DFT (r2SCAN) predicts that an O vacancy with added NH near the interface of orthorhombic HfO2(100) on amorphous SiO2 (0.3 Å into the orthorhombic HfO2 from interface 1) (remark: one site in one model; a metastable level in HSE06; the passivant doesn't stay bonded at the defect; a nearby site is lower; a lower state of another sort isn't counted; includes a wider rearrangement of the stack; its depth differs with its charge; the same calculation in HSE06 missed its lab check) has an ε(+3/+2) − E_VBM (orthorhombic HfO₂) of 1.39 eV. hybrid DFT (HSE06) gives interstitial-type H defect near the interface of an orthorhombic HfO₂(100) layer on non-crystalline Al₂O₃ (orthorhombic HfO₂, 6.3 Å from interface 2, O CN = 1 at q = +1, Hf CN = 2 at q = -1) (remark: one site in one model; a metastable level; the H stays a proton, with its electrons on the stack's own atoms; its depth differs with its charge; this method missed its lab check) an ε(+1/0) − E_VBM (orthorhombic HfO₂) of 5.69 eV, a (+1/0) charge transition level relative to the o-HfO₂ CBM, measured downward of 0.34 eV, a defect level (+1/0) above EV of a-Al₂O₃ of 5.13 eV and a conduction band minimum of amorphous Al₂O₃ minus the (+1/0) charge transition level of 0.31 eV.